Computed values

At the r²SCAN level, a N interstitial in β-Si3N4 (P63/m, hexagonal) (M_tot = 1 μ_B at q = 0, M_tot = 0 μ_B at q = -1, metastable state at q = -1) (remark: such values missed their lab check) shows a relaxation energy (charge 0, from the geometry of charge -1) of 0.95 eV, a Huang Rhys factor (charge 0, from the geometry of charge -1) of 12, an effective phonon energy (charge 0, along the 0/-1 configuration coordinate) of 72 meV, a relaxation energy (charge -1, from the geometry of charge 0) of 0.94 eV, a Huang Rhys factor (charge -1, from the geometry of charge 0) of 12 and an effective phonon energy (charge -1, along the 0/-1 configuration coordinate) of 68 meV.

At the HSE06 level, Au in an interstitial position in Si (overall spin moment 0 μB when the defect charge is +1, 1 μB when it is 0) (remark: one charge is never the lowest (negative U); such values missed their lab check) shows a relaxation energy (charge +1, from the geometry of charge 0) of 0.12 eV.